Computed values

Crystal & Symmetry & Method & Result \\
\hline
La2Ni4SnSb3 & P-4m2, No. 115 & r²SCAN & number of electrons in occupied 5p states per Sb atom 3.6; DOS-weighted average of E − E_F over occupied Sb 5p states -3.70 eV \\
RbAgGa2Cl8 & P-3 & r²SCAN+rVV10 & number of electrons in occupied 4p states per Ga atom 1.5; number of electrons in occupied 3p states per Cl atom 5.4; DOS-weighted average of E − E_VBM over occupied Cl 3p states -2.42 eV \\
Ca4RhPd & C2/c & r²SCAN & number of electrons in occupied 4d states per Rh atom 9.0; DOS-weighted average of E − E_F over occupied Rh 4d states -1.83 eV; number of electrons in occupied 4d states per Pd atom 9.7; DOS-weighted average of E − E_F over occupied Pd 4d states -2.85 eV \\
Y4Co2Ga5 & P2/m, No. 10 & r²SCAN & number of electrons in occupied 4d states per Y atom 2.2; DOS-weighted average of E − E_F over occupied Y 4d states -2.14 eV; number of electrons in occupied 3d states per Co atom 7.8; DOS-weighted average of E − E_F over occupied Co 3d states -2.00 eV; number of electrons in occupied 4s states per Ga atom 1.1; DOS-weighted average of E − E_F over occupied Ga 4s states -6.25 eV \\
La4AsS2 & Cmcm, No. 63 & r²SCAN+rVV10 & number of electrons in occupied 5d states per La atom 2.2; DOS-weighted average of E − E_F over occupied La 5d states -2.43 eV; number of electrons in occupied 4f states per La atom 0.2; DOS-weighted average of E − E_F over occupied La 4f states -2.21 eV; number of electrons in occupied 4s states per As atom 1.5; DOS-weighted average of E − E_F over occupied As 4s states -10.67 eV \\
ZrTa2Nb3 & P4/mmm & r²SCAN & number of electrons in occupied 4d states per Zr atom 3.1; DOS-weighted average of E − E_F over occupied Zr 4d states -1.39 eV; number of electrons in occupied 5d states per Ta atom 4.0; DOS-weighted average of E − E_F over occupied Ta 5d states -1.67 eV; number of electrons in occupied 4d states per Nb atom 4.3; DOS-weighted average of E − E_F over occupied Nb 4d states -1.62 eV \\
EuYbPd2Pb4 & Amm2, No. 38 & r²SCAN & number of electrons in occupied 5d states per Eu atom 1.6; DOS-weighted average of E − E_F over occupied Eu 5d states -3.15 eV; number of electrons in occupied 4f states per Eu atom 6.9; DOS-weighted average of E − E_F over occupied Eu 4f states -0.37 eV; number of electrons in occupied 5d states per Yb atom 1.6; DOS-weighted average of E − E_F over occupied Yb 5d states -3.88 eV \\
Ni5Si2 & Cccm, No. 66 & r²SCAN & number of electrons in occupied 3d states per Ni atom 8.9; DOS-weighted average of E − E_F over occupied Ni 3d states -2.20 eV; number of electrons in occupied 3p states per Si atom 3.1; DOS-weighted average of E − E_F over occupied Si 3p states -4.94 eV \\
BiSnSe3 & P21/m, No. 11 & r²SCAN+rVV10 & number of electrons in occupied 4p states per Se atom 4.5; DOS-weighted average of E − E_F over occupied Se 4p states -3.04 eV \\
Li2Th(AsO4)2 & P21/c, No. 14 & r²SCAN & number of electrons in occupied 4p states per As atom 1.2; DOS-weighted average of E − E_VBM over occupied As 4p states -4.20 eV; number of electrons in occupied 2p states per O atom 4.9; DOS-weighted average of E − E_VBM over occupied O 2p states -1.89 eV \\
La8CoIrPd2 & P2/m & r²SCAN & number of electrons in occupied 5d states per La atom 2.2; DOS-weighted average of E − E_F over occupied La 5d states -1.65 eV; number of electrons in occupied 4f states per La atom 0.2; DOS-weighted average of E − E_F over occupied La 4f states -1.90 eV; number of electrons in occupied 3d states per Co atom 7.9; DOS-weighted average of E − E_F over occupied Co 3d states -1.78 eV \\
La4Co3C5 & C2/m, No. 12 & r²SCAN & number of electrons in occupied 5d states per La atom 2.0; DOS-weighted average of E − E_F over occupied La 5d states -2.57 eV; number of electrons in occupied 4f states per La atom 0.2; DOS-weighted average of E − E_F over occupied La 4f states -1.99 eV; number of electrons in occupied 3d states per Co atom 7.7; DOS-weighted average of E − E_F over occupied Co 3d states -1.99 eV \\
HfNbB3 & Cmcm, No. 63 & r²SCAN & number of electrons in occupied 5d states per Hf atom 3.0; DOS-weighted average of E − E_F over occupied Hf 5d states -4.21 eV; number of electrons in occupied 4d states per Nb atom 4.1; DOS-weighted average of E − E_F over occupied Nb 4d states -3.07 eV; number of electrons in occupied 2p states per B atom 2.5; DOS-weighted average of E − E_F over occupied B 2p states -4.89 eV \\
CsRe(H3PO4)(HPO4)2 & P-1, No. 2 & r²SCAN & number of electrons in occupied 5p states per Cs atom 6.0; DOS-weighted average of E − E_VBM over occupied Cs 5p states -7.64 eV; number of electrons in occupied 5d states per Re atom 4.9; DOS-weighted average of E − E_VBM over occupied Re 5d states -3.63 eV; number of electrons in occupied 1s states per H atom 0.4; DOS-weighted average of E − E_VBM over occupied H 1s states -9.59 eV \\
YbAu3Al7 & R-3c & r²SCAN & number of electrons in occupied 5d states per Yb atom 2.2; DOS-weighted average of E − E_F over occupied Yb 5d states -3.26 eV; number of electrons in occupied 4f states per Yb atom 13.7; DOS-weighted average of E − E_F over occupied Yb 4f states -0.55 eV; number of electrons in occupied 5d states per Au atom 9.5; DOS-weighted average of E − E_F over occupied Au 5d states -6.03 eV \\
La2IrPtZn & P4/nmm, No. 129 & r²SCAN & number of electrons in occupied 5d states per La atom 2.1; DOS-weighted average of E − E_F over occupied La 5d states -2.54 eV; number of electrons in occupied 4f states per La atom 0.2; DOS-weighted average of E − E_F over occupied La 4f states -2.05 eV; number of electrons in occupied 5d states per Ir atom 8.1; DOS-weighted average of E − E_F over occupied Ir 5d states -2.31 eV \\
Cu2(NO3)4·5H2O & C2/c, No. 15 & r²SCAN+U+rVV10 & number of electrons in occupied 3d states per Cu atom 9.2; DOS-weighted average of E − E_VBM over occupied Cu 3d states -3.22 eV; number of electrons in occupied 2p states per N atom 1.8; DOS-weighted average of E − E_VBM over occupied N 2p states -7.98 eV; number of electrons in occupied 1s states per H atom 0.4; DOS-weighted average of E − E_VBM over occupied H 1s states -7.38 eV \\
Pb3Br5Cl & C2/m, No. 12 & r²SCAN+rVV10 & number of electrons in occupied 6s states per Pb atom 2.0; DOS-weighted average of E − E_VBM over occupied Pb 6s states -6.47 eV; number of electrons in occupied 6p states per Pb atom 1.3; number of electrons in occupied 4p states per Br atom 5.4; DOS-weighted average of E − E_VBM over occupied Br 4p states -1.66 eV; number of electrons in occupied 3p states per Cl atom 5.5 \\
Ac3BiSn4O14 & R-3m & r²SCAN & number of electrons in occupied 5f states per Ac atom 0.4; DOS-weighted average of E − E_VBM over occupied Ac 5f states -2.05 eV; number of electrons in occupied 5s states per Sn atom 0.7; DOS-weighted average of E − E_VBM over occupied Sn 5s states -5.86 eV; number of electrons in occupied 5p states per Sn atom 0.9; DOS-weighted average of E − E_VBM over occupied Sn 5p states -3.22 eV \\
BaPdGaGe2 & I-4m2, No. 119 & r²SCAN & number of electrons in occupied 4p states per Ga atom 2.2; DOS-weighted average of E − E_F over occupied Ga 4p states -4.26 eV; number of electrons in occupied 4s states per Ge atom 1.4; DOS-weighted average of E − E_F over occupied Ge 4s states -8.60 eV; number of electrons in occupied 4p states per Ge atom 3.0; DOS-weighted average of E − E_F over occupied Ge 4p states -3.01 eV \\
K3Y3ZrS8 & R-3m, No. 166 & r²SCAN+rVV10 & number of electrons in occupied 3p states per K atom 6.0; DOS-weighted average of E − E_VBM over occupied K 3p states -12.75 eV; number of electrons in occupied 4d states per Y atom 1.7; number of electrons in occupied 4d states per Zr atom 2.5; number of electrons in occupied 3p states per S atom 4.9; DOS-weighted average of E − E_VBM over occupied S 3p states -1.60 eV \\
Sc5ZrSn3 & P63/mcm, No. 193 & r²SCAN & number of electrons in occupied 3d states per Sc atom 1.9; DOS-weighted average of E − E_F over occupied Sc 3d states -1.55 eV; number of electrons in occupied 4d states per Zr atom 3.2; DOS-weighted average of E − E_F over occupied Zr 4d states -1.39 eV; number of electrons in occupied 5s states per Sn atom 1.4; DOS-weighted average of E − E_F over occupied Sn 5s states -7.97 eV \\
YZr2Ga2 & P4/mbm, No. 127 & r²SCAN & number of electrons in occupied 4d states per Y atom 2.0; DOS-weighted average of E − E_F over occupied Y 4d states -1.45 eV; number of electrons in occupied 4d states per Zr atom 3.0; DOS-weighted average of E − E_F over occupied Zr 4d states -1.30 eV; number of electrons in occupied 4s states per Ga atom 1.1; DOS-weighted average of E − E_F over occupied Ga 4s states -6.44 eV \\
C7H9AgF4O4S2 & P-1, No. 2 & r²SCAN+rVV10 & number of electrons in occupied 4d states per Ag atom 9.9; DOS-weighted average of E − E_VBM over occupied Ag 4d states -2.62 eV; number of electrons in occupied 1s states per H atom 0.6; DOS-weighted average of E − E_VBM over occupied H 1s states -6.42 eV; number of electrons in occupied 2p states per C atom 2.4; DOS-weighted average of E − E_VBM over occupied C 2p states -6.64 eV \\
Nb2Ru5GaB2 & P4/mbm & r²SCAN & number of electrons in occupied 4d states per Nb atom 3.9; DOS-weighted average of E − E_F over occupied Nb 4d states -2.84 eV; number of electrons in occupied 4d states per Ru atom 7.3; DOS-weighted average of E − E_F over occupied Ru 4d states -2.87 eV; number of electrons in occupied 4s states per Ga atom 1.0; DOS-weighted average of E − E_F over occupied Ga 4s states -7.41 eV \\
Sr7Ge6 & Pnma, No. 62 & r²SCAN & number of electrons in occupied 4s states per Ge atom 1.6; DOS-weighted average of E − E_F over occupied Ge 4s states -7.71 eV; number of electrons in occupied 4p states per Ge atom 3.7; DOS-weighted average of E − E_F over occupied Ge 4p states -1.53 eV \\
La5As4Se & C2/m, No. 12 & r²SCAN+rVV10 & number of electrons in occupied 5d states per La atom 1.9; number of electrons in occupied 4f states per La atom 0.2; DOS-weighted average of E − E_F over occupied La 4f states -2.07 eV; number of electrons in occupied 4s states per As atom 1.5; DOS-weighted average of E − E_F over occupied As 4s states -10.28 eV; number of electrons in occupied 4p states per As atom 3.8 \\
CuAg2Au2Zn & Pmc21, No. 26 & r²SCAN & number of electrons in occupied 3d states per Cu atom 9.8; DOS-weighted average of E − E_F over occupied Cu 3d states -2.72 eV; number of electrons in occupied 4d states per Ag atom 9.9; DOS-weighted average of E − E_F over occupied Ag 4d states -4.91 eV; number of electrons in occupied 5d states per Au atom 9.8; DOS-weighted average of E − E_F over occupied Au 5d states -4.84 eV \\
ordered Sr0.75Ca0.25Al2 & R3m, No. 160 & r²SCAN & number of electrons in occupied 3p states per Al atom 2.5; DOS-weighted average of E − E_F over occupied Al 3p states -2.53 eV \\
C7H4AsF7N4S3 & P-1 & r²SCAN+rVV10 & number of electrons in occupied 4p states per As atom 0.9; DOS-weighted average of E − E_VBM over occupied As 4p states -7.28 eV; number of electrons in occupied 2p states per N atom 3.4; DOS-weighted average of E − E_VBM over occupied N 2p states -3.77 eV; number of electrons in occupied 3p states per S atom 2.7; DOS-weighted average of E − E_VBM over occupied S 3p states -4.63 eV \\
CsRb2PaO4 & C2/m, No. 12 & r²SCAN & number of electrons in occupied 5f states per Pa atom 1.5; DOS-weighted average of E − E_VBM over occupied Pa 5f states -1.24 eV; number of electrons in occupied 2p states per O atom 4.9; DOS-weighted average of E − E_VBM over occupied O 2p states -1.54 eV \\
NiTiVS4 & Imma, No. 74 & r²SCAN & number of electrons in occupied 3p states per S atom 4.7; DOS-weighted average of E − E_F over occupied S 3p states -4.00 eV \\